DFT results

When the (110) surface of HgPb3 (space group Pm-3m) is calculated with DFT-r2SCAN, the workfunction is 3.99 eV.
We ran DFT-HSE06 on Ba$_9$Sb$_2$Te$_6$ (space group P$\bar{3}$1m) and found that its calculated smallest direct gap is 1.58 eV and its calculated energy gap including spin-orbit interaction is 1.25 eV.
We ran DFT-r2SCAN on V3O4 (space group Fd-3m) and found that its cell volume per atom is 10.7 A^3/atom.
When a (111) slab of SrCs$_2$F$_4$ (space group Pbam) is calculated with DFT-r2SCAN, the surface energy per unit area is 0.27 J m⁻².
When a (11$\bar{2}$0) slab of ordered GeSe$_{0.5}$S$_{0.5}$ (space group R3m) is calculated with r²SCAN+rVV10, the surface energy per unit area is 0.43 J m⁻².
When a (100) slab of V$_7$Sc$_3$C$_8$ (space group I4/m) is calculated with DFT-PBEsol, the surface energy per unit area is 2.44 J m⁻².
When Ba$_{11}$Sb$_4$Te$_5$ (space group Cc) is calculated with r²SCAN+rVV10, the cell volume per atom is 42.0 A^3/atom.
We ran r²SCAN+rVV10 on a (0001) slab of Hf$_3$Mg$_2$Na (space group P$\bar{6}$m2) and found that its workfunction is 2.07 eV.
When terbium digermanate (space group C2/m) is calculated with DFT-r2SCAN, the shear modulus G is 49 GPa and the E is 131 GPa.
We ran r²SCAN+rVV10 on Cd$_3$Cs$_5$F$_{11}$ (space group P4/mmm) and found that its cell volume per atom is 19.8 A^3/atom.
When ScCsTe$_2$ (space group P6$_3$/mmc) is calculated with r²SCAN+rVV10, the B$_0$ is 34 GPa.
We ran DFT-r2SCAN on Ir$_2$OsW (space group Cmcm) and found that its shear modulus G is 238 GPa and its E is 594 GPa.
When Cd$_7$Ag$_2$S$_8$ (space group P$\bar{4}$m2) is calculated with r²SCAN+rVV10, the ρ is 5.11 g/cc and the cohesive energy is 3.00 eV atom⁻¹.
We ran DFT-r2SCAN on Nb$_4$TiS$_4$ (space group R$\bar{3}$m) and found that its magnetic moment per atom is 0.00 μ_B/atom.
We ran DFT-r2SCAN on Hf$_4$InS$_8$ (space group R$\bar{3}$m) and found that its B$_0$ is 29 GPa.
When a (032) slab of Al$_5$LiSb$_4$Te$_2$ (space group C2) is calculated with r²SCAN+rVV10 (remark: may be polar), the surface energy per unit area is 0.68 J m⁻².